Computed values

HSE06 on r2SCAN+rVV10 geometries predicts that O-deficient La-doped monoclinic Hf0.5Zr0.5O2 (P21/c), 6.25% of cations replaced by La, 1.56% of O sites vacant to balance the dopant and 3.12% more vacant and uncompensated (zero pressure, one Hf15Zr15La2O61 SQS) (remark: not checked against measurements) has a calculated electronic band gap (counting any defect levels) of 1.21 eV.
r2SCAN ΔSCF on HSE06 geometries gives a Ga atom (bonded to 1 O at 1.84 Å, 2 N at 2.00 to 2.03 Å and 1 Ga at 2.61 Å; 1.8 Å from the defect's centre; 0.8 Å into the GaN from the interface) at an N vacancy (charge -1; 0.6 Å into the GaN from the interface) in a stack of SiO2-on-GaN heterostructure with (1-100) substrate orientation (remark: atoms' shifts narrowly missed their lab check; one small model of the interface) a Ga 2p binding energy shift with respect to the same atom without the defect of -1.14 eV.
ωB97X-D3(BJ) gives the reactant complex of the gas-phase protolysis WOF4 + HN(CH3)2 → WO(N(CH3)2)F3 + HF (singlet) a separation of the hydrogen and fluorine atoms between which the reaction forms a bond of 2.53 Å and a H-F MBO (bond formed on reaction) of 0.00.
DFT (r2SCAN) gives an In atom (neighbours O at 2.03, 2.12, 2.18, 2.24 and 2.26 Å; nearest metal In at 3.08 Å; 3.99 Å from the defect) at an O vacancy (charge +2; the missing O was bonded to 3 In and 1 Zn; nearest metals Zn at 2.1 Å, In at 2.4 Å, In at 2.5 Å, In at 3.0 Å and Zn at 3.7 Å) in amorphous InZnO_x (In/Zn = 2/1) (remark: such values missed their lab check, which had only other elements; a learned potential made the glass; includes a lasting rearrangement of the glass) a ¹¹⁵In nuclear quadrupole coupling constant (C_Q) of 351 MHz and a quadrupolar asymmetry parameter ηQ of 0.44.